r2SCAN gives Ag5In (R32) an elastic stiffness constant C11 of 139 GPa, an elastic stiffness constant C12 of 88.0 GPa, an elastic stiffness constant C13 of 67.0 GPa, an elastic stiffness constant C33 of 158 GPa, an elastic stiffness constant C44 of 21.4 GPa and an elastic stiffness constant C14 of 0.3 GPa.
r²SCAN+rVV10 predicts that Y5PTe4 (I4/mmm) has an elastic stiffness constant C11 of 121 GPa, an elastic stiffness constant C12 of 61.5 GPa, an elastic stiffness constant C13 of 36.3 GPa, an elastic stiffness constant C33 of 104 GPa, an elastic stiffness constant C44 of 26.9 GPa and an elastic stiffness constant C66 of 81.8 GPa.
r2SCAN gives Sr2MgAl3 (R-3m) an elastic stiffness constant C11 of 88.5 GPa, an elastic stiffness constant C12 of 23.1 GPa, an elastic stiffness constant C13 of 17.6 GPa, an elastic stiffness constant C33 of 103 GPa, an elastic stiffness constant C44 of 34.0 GPa and an elastic stiffness constant C14 of 2.1 GPa.
r2SCAN predicts that alpha-copper(II) pyrophosphate (C2/c) has an elastic stiffness constant C11 of 90.6 GPa, an elastic stiffness constant C12 of 46.0 GPa, an elastic stiffness constant C13 of 62.3 GPa, an elastic stiffness constant C22 of 277 GPa, an elastic stiffness constant C23 of 126 GPa and an elastic stiffness constant C33 of 213 GPa.